Calculated properties

At the r2SCAN meta-GGA level, zirconium impurity at the CSL Σ5 (310)[001] symmetric tilt boundary in fcc copper (substituting for Cu 1.6 Å from the boundary plane, one solute atom per 0.81 nm²) (remark: this method missed its lab check) shows a solute binding energy relative to a substitutional site in bulk Cu, negative if bound of -0.85 eV. According to scalar-relativistic CCSD(T), the isolated neutral Se–Zr diatomic system (lowest electronic state found, relative to the separate atoms) (remark: not checked against measurements) has a two-body interaction energy at 0.9 Å separation of 258.4 eV, a two-body interaction energy at 1 Å separation of 169.9 eV, a two-body interaction energy at 1.1 Å separation of 112.3 eV, a two-body interaction energy at 1.3 Å separation of 48.62 eV, a two-body interaction energy at 1.4 Å separation of 31.67 eV and a two-body interaction energy at 1.5 Å separation of 19.17 eV. According to LAK on r²SCAN geometries, an O atom (bonded to 3 In and 1 Zn; 3.22 Å from the defect) at interstitial H (charge -1; as H on metal; nearest metals Zn at 1.7 Å, In at 1.8 Å, Ga at 2.5 Å, Zn at 3.3 Å and Zn at 3.3 Å) in InGaZnO4 (amorphous, quench rate = 270 K/ps) (remark: such values missed their lab check; a learned potential made the glass; usually not the lowest form at this charge) has a ¹⁷O quadrupole coupling constant (C_Q) of -1.26 MHz. According to r²SCAN+rVV10 on rescaled rev-vdW-DF2 geometries, Mg substituting for one Al atom at a depth of 4.0 Å in Al-terminated Al3Ti(110) (remark: the same calculation in rev-vdW-DF2 missed its lab check on pure metals) has a Mg-for-Al substitution energy vs. solid magnesium and aluminum of 1.12 eV. According to transition-state theory on optB88-vdW//r²SCAN+rVV10, tricarbonyl(trimethylenemethane)ruthenium adsorbed on a full inhibitor layer of butanal (bound by butanal → C4H7O* + H*; 3.8 per nm²) on bare TiSi2 (C54) (001) (1.57 nm² cell, gas at 10 Pa) (remark: not checked against measurements; the inhibitors move aside, over an unknown barrier; the slab has a lower form; with estimated vibrations) has a lg θeq for molecular adsorption at 250 °C, with no reactions considered of -5.8. At the rev-vdW-DF2 level, Co/Si-terminated CoSi(100) with adsorbed NH2 (remark: this method missed its lab check) shows a formation energy with NH3(g) and H2(g) as reference states of -0.94 eV. At the PBE0-D3(BJ)//ωB97X-D3(BJ) level, I atom loss from gaseous NH2I to form NH2 (remark: not checked against measurements) shows a BDE(0 K) of 1.80 eV. At the LAK on r²SCAN geometries level, an In atom (bonded to 5 O; 2.04 Å from the defect) at an O vacancy holding one H (charge -1; as H on metal; the missing O was bonded to 1 In and 3 Zn; nearest metals Zn at 1.6 Å, Zn at 1.8 Å, In at 2.0 Å, Zn at 2.2 Å and Zn at 3.1 Å) in amorphous In-Ga-Zn-O (In:Ga:Zn = 5:1:6) (remark: such values missed their lab check, which had only other elements; a learned potential made the glass; it may ionize in a larger cell; metals trap two of the electrons, and in HSE06 such forms are almost never as stable as charge +1) shows a ¹¹⁵In NQCC (C_Q) of 251 MHz. At the RPBE on rescaled rev-vdW-DF2 geometries level, Ag substituting for one Si atom at a depth of 4.6 Å in Si-terminated NiSi2(111) (remark: the same calculation in rev-vdW-DF2 missed its lab check on pure metals) shows an Ag-for-Si substitution energy vs. solid silver and silicon of 0.65 eV. According to HSE06 (partly with r²SCAN force constants) + T-matrix and Boltzmann transport, W incorporated on the Ge sublattice in zinc blende GeSi [F-43m, cubic] (ordered model, neutral, 2 unpaired electrons, 1e20 defects/cm³) (remark: the same calculation in r2SCAN missed its lab check; leaves out scattering by the defect's spin or reorientation; from a small supercell, whose images affect the defect strongly; the real, disordered material conducts heat much less well) has a lattice thermal conductivity (LTC) at T = 200 K of 57.8 W m-1 K-1, a lattice thermal conductivity (LTC) at T = 400 K of 34.7 W m-1 K-1 and a lattice thermal conductivity (LTC) at T = 600 K of 26.6 W m-1 K-1. According to ωB97M-V with measured sublimation enthalpies, MoCl4(g) + 4 SiH(CH3)3(g) → Mo(s) + 4 SiCl(CH3)3(g) + 2 H2(g) (remark: this method missed its lab check) has an enthalpy of reaction at 298 K of -4.82 eV. At the r²SCAN+rVV10 level, a cluster of 5 cobalt atoms on the ruthenium (0001) surface with a quarter monolayer of oxygen ordered (2×2) in hcp hollow sites (lowest form found, unreacted with the surface) (remark: this method missed its lab check; rests on an intact structure that is metastable against reacting with the surface; the slab's magnetism may be an artefact; the reference is hcp Co, though this method puts fcc lower) shows a formation energy per atom relative to the bulk metal of 0.90 eV.